DFT results

DFT-HSE06 gives KCoScBr₆ [C2, #5] a magnitude of the largest Co magnetic moment within atomic spheres of 2.69 μB.

DFT-HSE06 predicts that Rb₂KUCl₈ [P2/m, #10] has a magnitude of the largest U magnetic moment within atomic spheres of 1.06 μB.

DFT-HSE06 gives silver ferrite [C2/c, #15] a magnitude of the largest Fe magnetic moment within atomic spheres of 4.04 μB and a magnitude of the largest O magnetic moment within atomic spheres of 0.28 μB.

DFT-HSE06 predicts that C10H12Cl2CuN4O2 [P-1] has a magnitude of the largest Cu magnetic moment within atomic spheres of 0.72 μB.